BaZnAl2S5 (P2_1, #4) was studied in DFT-r2SCAN, where its volumetric mass density equals 3.17 g/cm³ and its E_coh equals 4.34 eV atom⁻¹.
Within r2SCAN+rVV10, PtVSbS6 (P2/m, #10) is found to have an E_f of -0.6 eV atom⁻¹.
Within DFT-r2SCAN, NiAl2ZrN4 (C2/m, #12) is found to have a volumetric mass density of 5.05 g/cm³, an energy above the lowest-energy combination of other phases of 93 meV/atom and an E_coh of 5.84 eV atom⁻¹.
Within r2SCAN+U, In3CrO6 (R-3, #148) (remark: the magnetic order is undecided) is found to have a largest atom-resolved magnetic moment of 2.48 Bohr magnetons, a μ_0M of 0.00 T and an energy gain of the FM state over the most stable alternative spin configuration of -2 meV per magnetic atom.